Computed values

We ran DFT-r2SCAN on ordered Mg0.5Cd0.5Se (I-42d) and found that its calculated bandgap energy is 2.1 eV.

When Li2AlH5 (P4/mmm) is calculated with AFQMC, the cohesive energy Ec is 2.473 eV/atom.

We ran DFT-PBEsol on MgCo2 (Fd-3m) (FM configuration) and found that its lattice parameter along the a axis is 6.731 Å, its density is 6.194 g/cm^3 and its mean nearest-neighbor separation is 2.517 Å.

When ordered ZrS0.5Se1.25Te0.25 (P3m1) is calculated with r2SCAN+D3(BJ), the mean atomic volume is 25 Å³/atom.

When V2Re7 (P-3m1) (-2.4% biaxial strain parallel to (0001)) is calculated with r2SCAN+SOC, the DOS near EF (about ±0.2 eV) is 0.702 states/eV per atom, the E_strained − E_unstrained is 34.14 meV per atom and the half-trace of the in-plane stress tensor (compression negative) is -16.18 GPa.

When Ta3N5 (Cmcm) (+3% uniaxial strain along [100]) is calculated with DFT-PBEsol (remark: doubtful), the directionally averaged hole effective mass (harmonic mean) is 0.563 m0.

When Cd4ZnGaN2 (P-6m2) is calculated with DFT-HSE06, the DOS near EF (about ±0.2 eV) is 0.242 states/eV per atom.

We ran DFT-r2SCAN on Li3Y3AgCuZn (P-6) and found that its DOS near EF (about ±0.2 eV) is 0.861 states/eV per atom.

When ordered Ga0.8Al0.2As0.4Sb0.6 (Imm2) (+2% biaxial strain parallel to (100)) is calculated with PET-OMAD-S (machine-learned potential), the E_strained − E_unstrained is 7.083 meV per atom and the half-trace of the in-plane stress tensor (compression negative) is 2.163 GPa.

We ran DFT-HSE06 on ordered Hf0.5Ti0.5MoO5 (P-1) (under uniaxial strain of +2.4% in the [001] direction) and found that its electron band mass is 0.97 m0.

We ran DFT (LDA) on Au3Ga (Pnma) (remark: doubtful: it includes the strain energy of another functional's geometry) and found that its total energy with respect to the Immm structure is 0.13 meV per atom.

We ran DFT-r2SCAN on MgSiO3 post-perovskite (Cmcm) and found that its Debye temperature derived from elastic moduli is 924.9 K. Experiment gives MgSiO3 (enstatite, Pbca) a Debye temperature of 731 K (from elastic constants, from room-temperature mean sound velocity).

We ran Stillinger-Weber (force field) on HgZn6S7 (R3m) and found that its elastic stiffness c44 is 20.88 GPa, its Poisson's ratio (Voigt–Reuss–Hill average) is 0.369, its aggregate compressional wave velocity VP is 4.734 km s⁻¹, its speed of sound (shear waves, polycrystal) is 2.158 km s⁻¹ and its Debye temperature derived from elastic moduli is 264.6 K.

We ran PET-OMat-S (machine-learned potential) on Cu5Ge (R32) (under uniaxial strain of -0.75% in the [11-20] direction) and found that its E_strained − E_unstrained is 0.234 meV per atom and its uniaxial normal stress (compression negative) is -0.759 GPa.

We ran DFT (LDA) on ordered Mg0.25Cd0.75Se0.25Te0.75 (P3m1) ((0001)-plane biaxial strain: -3.6%, cell clamped out of plane) and found that its calculated bandgap energy is 0.4 eV.

When Nb2MoNi (P4/mmm) is calculated with DFT-r2SCAN, the mean atomic volume is 16 Å³/atom.